beta-Si3N4, Ge-Si pair (Ge_{Si}–Si_{N}), charge +2, spin 1/2, on the N site with 3 Si at a mean 1.74 Å, about Cs symmetry, nucleus: N with 3 Si at 1.73 to 1.74 Å, 3.32 Å from the atom with the most spin, mean of 2 alike / r2SCAN on HSE06 geometries (remark: in a test radical the isotropic part was over 25% off the all-electron value) / isotropic ¹⁴N hfcc 14.1 MHz / ¹⁴N dipolar HFCC A_dip (A∥ = A_iso + 2A_dip) 1.78 MHz
hexagonal GaN, Fe-P pair (Fe_{Ga}–P_{N}), charge -1, spin 2, about Cs symmetry, nucleus: N with 4 Ga at 1.95 to 1.98 Å, 2.79 Å from the atom with the most spin / PBEsol on HSE06 geometries / isotropic ¹⁴N hfcc 4.99 MHz / ¹⁴N dipolar HFCC A_dip (A∥ = A_iso + 2A_dip) 0.39 MHz / ¹⁴N quadrupole coupling constant e²qQ/h 0.10 MHz / Voronoi spin population of the atom 0.032 electrons
wurtzite AlN, Ca-O pair (Ca_{Al}–O_{N}), charge +1, spin 1/2, about C1 symmetry, nucleus: N with 4 Al at 1.86 to 1.90 Å, 2.8 Å from the atom with the most spin / r2SCAN on HSE06 geometries (remark: in a test radical the isotropic part was over 25% off the all-electron value) / isotropic ¹⁴N hfcc 5.18 MHz / ¹⁴N dipolar HFCC A_dip (A∥ = A_iso + 2A_dip) 3.91 MHz
monoclinic ZrO2 (#14), N-Sr pair (N_{O}–Sr_{Zr}), charge +2, spin 1/2, on the O site with 3 Zr at a mean 2.09 Å, about C1 symmetry, nucleus: N with 2 O at 1.34 to 1.36 Å and 2 Zr at 2.41 to 2.63 Å, part of the defect and with the most spin / r2SCAN on HSE06 geometries (remark: in a test radical the isotropic part was over 25% off the all-electron value) / isotropic ¹⁴N hfcc 56.2 MHz / ¹⁴N dipolar HFCC A_dip (A∥ = A_iso + 2A_dip) 39.9 MHz